Compound, Space group, Theory, Result
MgNiP, P4/nmm, MACE-MPA-0 (machine-learned potential), shear modulus (Hill average) 41.07 GPa; Young's modulus (Hill average) 109.0 GPa; elastic constant C11 173.5 GPa; elastic constant C12 57.72 GPa; elastic constant C13 78.88 GPa; elastic constant C33 170.1 GPa
ZnGa2SeTe3, P1, PET-OMat-S (machine-learned potential), shear modulus (Hill average) 19.85 GPa; Young's modulus (Hill average) 48.93 GPa; highest zone-centre vibration of the computed cell 214.8 cm⁻¹; Poisson's ratio (Hill average) 0.232; longitudinal speed of sound in a polycrystal 3.289 km/s; transverse speed of sound in a polycrystal 1.943 km/s
HfTi3N4Se2, Cm, PET-OMat-S (machine-learned potential), shear modulus (Hill average) 76.94 GPa; Young's modulus (Hill average) 195.8 GPa; highest zone-centre vibration of the computed cell 666.1 cm⁻¹; energy of mixing from Ti2N2Se and Hf2N2Se in the P-3m1 structure 15.61 meV/atom; Poisson's ratio (Hill average) 0.273; longitudinal speed of sound in a polycrystal 6.141 km/s
TaNb3W8, Cm, PET-OMAD-S (machine-learned potential), shear modulus (Hill average) 91.16 GPa; Young's modulus (Hill average) 243.3 GPa; highest zone-centre vibration of the computed cell 244.0 cm⁻¹; energy of mixing from TaW2 and NbW2 in the Cmcm structure 0.662 meV/atom; Poisson's ratio (Hill average) 0.335; longitudinal speed of sound in a polycrystal 4.725 km/s